Computed values

## reaction ZrCp2Cl2* + Al(CH3)3* → ZrCp2Cl* + Al(CH3)3Cl* on Al-terminated D023-ZrAl3(110)
harmonic transition-state theory on rev-vdW-DF2 results
remark: this method missed its lab check on barriers; the path may rise further; only an estimate, as no saddle converged
log10 of the forward rate constant in s⁻¹ (200 °C, per site at unit coverages): 7.2
log10 of the forward rate constant in s⁻¹ (300 °C, per site at unit coverages): 8.3
log10 of the forward rate constant in s⁻¹ (400 °C, per site at unit coverages): 9.1
log10 of the backward rate constant in s⁻¹ (300 °C, per site at unit coverages): 8.6

## the reaction CHCHN* → C2H2* + N* on Al-terminated NiAl(100)
harmonic transition-state theory on r2SCAN+rVV10//rev-vdW-DF2 results
remark: the same calculation in rev-vdW-DF2 missed its lab check on barriers; a much lower path may exist
log10 of the forward rate constant in s⁻¹ (200 °C): -6.7
log10 of the forward rate constant in s⁻¹ (300 °C): -3.2
log10 of the forward rate constant in s⁻¹ (400 °C): -0.8
log10 of the backward rate constant in s⁻¹ (300 °C, per site at unit coverages): -5.8

## the reaction H2O2* → 2 OH* on Rh(111) precovered with 1.9 (Cp) per nm², 1.57 nm² cell
harmonic transition-state theory on r2SCAN+rVV10//rev-vdW-DF2 results
remark: the same calculation in rev-vdW-DF2 missed its lab check on clean surfaces' barriers; the slab's lower magnetic state isn't used
log10 of the forward rate constant in s⁻¹ (200 °C): 12.4
log10 of the forward rate constant in s⁻¹ (300 °C): 12.5
log10 of the forward rate constant in s⁻¹ (400 °C): 12.6
log10 of the backward rate constant in s⁻¹ (300 °C, per site at unit coverages): -13.5

## reaction Ru(acac)2(CO)2* → Ru(acac)(CO)2* + acac* on Ru(10-15) precovered with 5.9 Si per nm², 1.69 nm² cell, acac: acetylacetonate
harmonic transition-state theory on optB88-vdW//rev-vdW-DF2 results
remark: the same calculation in rev-vdW-DF2 missed its lab check on clean surfaces' barriers; DFT didn't follow the whole path; may be too fast, as any rise to the separated fragments isn't counted
log10 of the forward rate constant in s⁻¹ (200 °C): 5.3
log10 of the forward rate constant in s⁻¹ (300 °C): 6.7
log10 of the forward rate constant in s⁻¹ (400 °C): 7.7
log10 of the reaction probability per collision from the gas (300 °C): 0.0

## N2H4 decomposition (N2H4* → 2 NH2*) on Ir(111) predosed with 1.9 EtCp per nm², in-plane cell area 1.61 nm²
harmonic transition-state theory on optB88-vdW//rev-vdW-DF2 results
remark: the same calculation in rev-vdW-DF2 missed its lab check on clean surfaces' barriers
log10 of the forward rate constant in s⁻¹ (200 °C): 8.3
log10 of the forward rate constant in s⁻¹ (300 °C): 8.9
log10 of the forward rate constant in s⁻¹ (400 °C): 9.4
log10 of the backward rate constant in s⁻¹ (300 °C, per site at unit coverages): 1.7

## SiCl2F(ads) → SiCl2(ads) + F(ads) on CoSi2(110) with mixed Co/Si termination
harmonic transition-state theory on rev-vdW-DF2 results
remark: this method missed its lab check on barriers
log10 of the forward rate constant in s⁻¹ (200 °C): 7.8
log10 of the forward rate constant in s⁻¹ (300 °C): 8.6
log10 of the forward rate constant in s⁻¹ (400 °C): 9.2
log10 of the backward rate constant in s⁻¹ (300 °C, per site at unit coverages): 10.9

## the reaction Mo(PF3)6* → Mo(PF3)5* + PF3* on Mo/Si-terminated tetragonal MoSi2(110)
harmonic transition-state theory on optB88-vdW//rev-vdW-DF2 results
remark: the same calculation in rev-vdW-DF2 missed its lab check on barriers; only an estimate, as no saddle converged
log10 of the forward rate constant in s⁻¹ (200 °C): 1.3
log10 of the forward rate constant in s⁻¹ (300 °C): 3.4
log10 of the forward rate constant in s⁻¹ (400 °C): 4.9
log10 of the backward rate constant in s⁻¹ (300 °C, per site at unit coverages): -8.6
log10 of the reaction probability per collision from the gas (300 °C): -7.7

## the reaction MoOCl4* → MoCl4* + O* on Mo(321) precovered with 7.2 CO per nm², 1.11 nm² cell
harmonic transition-state theory on optB88-vdW//rev-vdW-DF2 results
remark: the same calculation in rev-vdW-DF2 missed its lab check on clean surfaces' barriers; the layer rearranges into a higher form than its reference, and a lower one may exist; it may split as it lands; the saddle has no imaginary mode on a rigid slab; may be too fast, as any rise to the separated fragments isn't counted; further bonds break past the saddle
log10 of the forward rate constant in s⁻¹ (200 °C): 10.6
log10 of the forward rate constant in s⁻¹ (300 °C): 11.0
log10 of the forward rate constant in s⁻¹ (400 °C): 11.2

## reaction Cu(hfac)(cod)* → Cu(cod)* + hfac* on Al/Cu-terminated θ-CuAl2(101), cod: 1,5-cyclooctadiene, hfac: hexafluoroacetylacetonate
harmonic transition-state theory on RPBE//rev-vdW-DF2 results
remark: it probably has a faster way to split
log10 of the forward rate constant in s⁻¹ (200 °C): 12.5
log10 of the forward rate constant in s⁻¹ (300 °C): 12.6
log10 of the forward rate constant in s⁻¹ (400 °C): 12.8
log10 of the reaction probability per collision from the gas (300 °C): -4.5

## the reaction AlH(CH3)Cl* → AlHCl* + CH3* on Al-terminated Ni2Al3(10-11)
harmonic transition-state theory on RPBE//rev-vdW-DF2 results
log10 of the forward rate constant in s⁻¹ (200 °C): 1.8
log10 of the forward rate constant in s⁻¹ (300 °C): 3.7
log10 of the forward rate constant in s⁻¹ (400 °C): 5.1
log10 of the backward rate constant in s⁻¹ (300 °C, per site at unit coverages): 2.9
log10 of the reaction probability per collision from the gas (300 °C): -0.1

## the reaction Ru(cyclo[CCHCHCHCHCH])(chd)* → Ru(chd)* + cyclo[CCHCHCHCHCH]* on Al/Ru-terminated RuAl(110), chd: 1,3-cyclohexadiene
harmonic transition-state theory on optB88-vdW//rev-vdW-DF2 results
remark: the same calculation in rev-vdW-DF2 missed its lab check on barriers; an adsorbate's ring lies on the surface, and has nearly left its metal
log10 of the forward rate constant in s⁻¹ (200 °C): -0.7
log10 of the forward rate constant in s⁻¹ (300 °C): 1.7
log10 of the forward rate constant in s⁻¹ (400 °C): 3.4

## reaction HfH(cyclo[CCHCHCHCH])Cp(NH)Cl* → HfH(cyclo[CCHCHCHCH])Cp(NH)* + Cl* on Hf/N-terminated HfN(100)
harmonic transition-state theory on r2SCAN+rVV10//rev-vdW-DF2 results
remark: the same calculation in rev-vdW-DF2 missed its lab check on barriers
log10 of the forward rate constant in s⁻¹ (200 °C): 10.5
log10 of the forward rate constant in s⁻¹ (300 °C): 10.9
log10 of the forward rate constant in s⁻¹ (400 °C): 11.1
log10 of the backward rate constant in s⁻¹ (300 °C, per site at unit coverages): 9.0

## surface reaction Nb(CH3)3Cl2(a) → Nb(CH3)3Cl(a) + Cl(a) on the Si termination of NbSi2(10-12) in the presence of 13.7 preadsorbed Si atoms per nm², in-plane cell area 1.53 nm²
harmonic transition-state theory on optB88-vdW//rev-vdW-DF2 results
remark: the same calculation in rev-vdW-DF2 missed its lab check on clean surfaces' barriers; an adsorbed state may be short-lived; a ligand has nearly left the adsorbed molecule; the layer has a lower arrangement that the search missed; the barrier may be too high, as the path starts above the reactants' lowest state; may be too fast, as any rise to the separated fragments isn't counted
log10 of the forward rate constant in s⁻¹ (200 °C): 2.8
log10 of the forward rate constant in s⁻¹ (300 °C): 4.3
log10 of the forward rate constant in s⁻¹ (400 °C): 5.4